DFT results

PdHg [P6₃/mmc, No. 194] by PBEsol, quasi-harmonic to first order -> mean linear thermal expansivity at room temperature calculated with the PBEsol functional 16.8 ppm/°C, average linear thermal expansion coefficient from 300 to 1000 K calculated with PBEsol 17.0 ppm/°C, average Grüneisen parameter at room temperature (PBEsol) 2.49, thermal pressure coefficient αK_T at room temperature (PBEsol) 5.82 MPa/K
ScSbO₄ [I4̄m2, No. 119] by PBEsol, quasi-harmonic to first order -> mean linear thermal expansivity at room temperature calculated with the PBEsol functional 2.6 ppm/°C, average linear thermal expansion coefficient from 300 to 1000 K calculated with PBEsol 4.0 ppm/°C, average Grüneisen parameter at room temperature (PBEsol) 0.51, thermal pressure coefficient αK_T at room temperature (PBEsol) 1.17 MPa/K